Simulation summary

DFT-r2SCAN gives a Zn atom (neighbours O at 1.93, 1.95, 1.98 and 2.00 Å; nearest metal Ga at 2.72 Å) in amorphous InGaZnO₄ with a low mass density of 5.53 g cm⁻³ (non-defective cell, melt-quench realization 7) (remark: not checked against measurements; a learned potential made the glass) an initial-state ΔBE(Zn 1s) vs. the Zn mean in the defect-free film of 0.03 eV. DFT-HSE06 predicts that the Co interstitial in FeSi-type ruthenium monosilicide (remark: a lower state may be missing; a charge may not be stable; a further charge may be stable; this method missed its lab check) has a highest stable charge state of 1 e and a q_min (lowest stable charge state) of -2 e. RPBE predicts that Ru at the Σ3 (112)[1-10] symmetric tilt grain boundary in fcc Cu (one solute atom per 0.63 nm²) (remark: only its sign in r2SCAN was checked against measurements) has a change in ideal work of separation per segregant atom, Rice-Wang thermodynamic model, segregant at its most favourable site on either fracture surface (negative if embrittling) of 0.05 eV. ωB97M-V/SMD//B3LYP-D4 predicts that the H₂O₂-induced oxidation in water of the Si–Ge linkage in a Si(GeH₃)₂(OH)–GeH₃ cluster representing SiGe (1 M etchant, +3 explicit H2O, multi-step oxidation) (remark: this method missed its lab check) has an electronic energy of the product complex relative to the isolated reactants of -493.6 kJ mol⁻¹.